First-principles data

zinc-blende BeSe
functional: HSE06
calculated least direct gap: 5.44 eV
measured: smallest direct gap 5.5 eV (zincblende, direct gap at zone centre)

Na6Ti2O7 (space group No. 13)
functional: r2SCAN
calculated band gap: 4.02 eV

BaCaSn (space group No. 62), (101) face
functional: r2SCAN
surface energy: 0.57 J/m²

Ca2IrGe2 (space group No. 12)
functional: r2SCAN
volume: 21.4 Å³ per atom

YMg4Pd15 (space group P4/mmm), (113) surface
functional: r2SCAN
surface energy: 1.49 J/m²

La2CoH6 (space group No. 225)
functional: r2SCAN
formation energy: -0.56 eV per atom

rhombohedral BaTiO3
functional: AFQMC on cohesion (with the RPA's size correction)
cohesive energy by AFQMC: 6.36 eV per atom
share of the cohesive energy that comes from correlation: 41 %

Li4SrP2 (space group R-3m)
functional: r2SCAN
formation energy: -0.96 eV per atom

Al2VO5 (space group C2/c)
functional: r2SCANh
volume: 9.1 Å³ per atom

Gd2CoSn4 (space group Pnma), double counting: fixed, bands: pbesol, kelvin: 600
functional: PBEsol+DMFT at 600 K with a fixed double counting
magnetic ions' share of the states at the poorer edge of the gap by DMFT, taken as 0 if there is no gap or a wide band sets it: 0.00 %

Bi2FeGaO6 (space group R3)
functional: r2SCAN
shear modulus: 35 GPa
Young's modulus: 94 GPa

CdZnMnTe3 (space group Imm2)
functional: HSE06
net magnetic moment: 0.00 μB per atom

Ba2CuIrO6 (space group No. 87)
functional: r2SCAN
shear modulus: 54 GPa
Young's modulus: 141 GPa

MnAl5 (space group No. 189), (11-21) face
functional: r2SCAN
surface energy: 1.14 J/m²

GeAs2Te4 (space group No. 166), no spin
functional: r2SCAN+rVV10
shear modulus: 22.5 GPa
Young's modulus: 56.1 GPa

MnNiAs (space group No. 62)
functional: r2SCAN
volume: 13.9 Å³ per atom

Ti3Si (space group No. 194), (0001) face
functional: r2SCAN
surface energy: 2.07 J/m²

LiCaH3 (space group No. 167)
functional: r2SCAN
mean energy to give off all its H2: 1.95 eV per molecule
mass that it can give off as H2: 6.04 %

CsAsTeO6 (space group No. 74)
functional: r2SCAN
volume: 13.4 Å³ per atom

FeAl6Ge2 (space group P-62m)
functional: r2SCAN
formation energy: -0.02 eV per atom

V-phase Ti4Ni4Si7, (312) face, no spin
functional: r2SCAN
surface energy: 1.92 J/m²

RaFeO3 (space group No. 127)
functional: r2SCAN
volume: 13.3 Å³ per atom

scheelite HfGeO4
functional: r2SCANh
calculated least direct gap: 6.18 eV
density: 8.50 g/cm³
energy above competing phases: -20 meV/atom

CdZnTeSe (space group No. 160)
functional: r2SCAN+rVV10
formation energy: -0.64 eV per atom